Calculated properties

Ba₃AsN (space group P6₃/mmc, no. 194); r²SCAN+rVV10; dE_g/dP -51.1 meV/GPa; calculated change in band gap per unit volumetric strain 1.78 eV; calculated rate of change of the minimum vertical gap with the natural logarithm of volume 1.78 eV; K 34.9 GPa
Sr₂GaAlS₅ (space group Cmc2₁, no. 36); r2SCAN meta-GGA; dE_g/dP -9.2 meV/GPa; calculated change in band gap per unit volumetric strain 0.48 eV; calculated rate of change of the minimum vertical gap with the natural logarithm of volume 0.56 eV; K 51.4 GPa